Simulation summary

single F-for-O substitution in an amorphous InGaZnO4 model obtained by cooling at 3 K ps⁻¹, at an O site originally bonded to Ga at 1.87 Å, Zn at 2.06 Å, In at 2.12 Å / r2SCAN (remark: a learned potential made the glass; not checked against measurements; one site in one model; includes a lasting rearrangement of the glass) / ΔE_rxn of O vacancy filling (½F2 reference, charge 0 → +1, E_F = E_C, negative when favored): -4.91 eV / ΔE_rxn of O vacancy filling (½F2 reference, charge +2 → +1, E_F = E_C, negative when favored): -4.65 eV
CHC on Co/Si-terminated CoSi(100) in the presence of preadsorbed SiCl (9.4 × 10¹⁴ cm⁻²), 1.17 nm² cell / rev-vdW-DF2 (remark: this method missed its lab check on clean surfaces; the layer rearranges into a higher form than its reference, and a lower one may exist) / ΔE_f [CH4(g)/H2(g) reference]: 4.65 eV / ΔΔE_ads vs. clean surface (positive = weaker binding): 1.39 eV
alpha-Ga2O3 (R-3c), Y on Ga's site, neutral, 1e20 defects/cm³ / PBEsol (partly with r2SCAN force constants) + T-matrix and Boltzmann transport (remark: the same calculation in r2SCAN missed its lab check) / lattice thermal conductivity perpendicular to the c axis at room temperature: 13.5 W/mK / κ_L ∥ c at room temperature: 13.3 W/mK
clean CoSi2(111) with the surface stacking sequence Si/Co/Si, Cl atom (bonded to Ti; Cl-Ti 2.22 Å) of intact adsorbed TiCl4, coverage 0.91 per nm² / RPBE ΔSCF on r2SCAN+rVV10 geometries (remark: its lab check passed, but had no case like this; at best metastable, as a reacted form is lower) / Cl 2p3/2 binding energy (referenced to the Fermi level, calibrated to one measured line): 198.20 eV
AlMe2Cl adsorbed on amorphous SiO2 with 4.1 F per nm², coverage 0.69 per nm², reacted: split into AlCH3Cl (on O) and CH3 (on Si), 1 Al-C bond opened / HSE06-D3//r2SCAN+rVV10 (remark: not checked against measurements; one small patch, and a learned potential made the glass; counts from the monomer, though the vapour can be largely dimers; the surface is metastable, as it has a lower form; other products may be lower) / energy of reactive adsorption from the gas phase, negative for exothermic adsorption: -2.11 eV
amorphous phase of In-Ga-Zn-O with 2:1:1 cation stoichiometry, In atom (bonded to 5 O at 2.02 to 2.40 Å), defect-free, quenched sample 7 / r2SCAN (remark: such values missed their lab check, which had only other elements; a learned potential made the glass) / ¹¹⁵In quadrupolar coupling constant C_Q: -345 MHz / quadrupolar asymmetry parameter η_Q: 0.45
reaction H2O* + I* → HI* + OH* on Si-terminated Mo3Si(110) / RPBE//rev-vdW-DF2 (remark: not checked against measurements) / reaction energy for separately adsorbed reactants and products: 0.64 eV
reaction Ru(cyclo[C(C(CH3)2)CHCHC(CH3)CHCH])(chd)* → Ru(chd)* + cyclo[C(C(CH3)2)CHCHC(CH3)CHCH]* on Ru(0001), chd: 1,3-cyclohexadiene / harmonic transition-state theory on rev-vdW-DF2 (remark: this method missed its lab check on barriers; the path may not begin at the reactant's pose; no saddle was found on the path) / common logarithm of the rate constant of the back reaction in s⁻¹ per site, at 300 °C and unit coverages: 4.4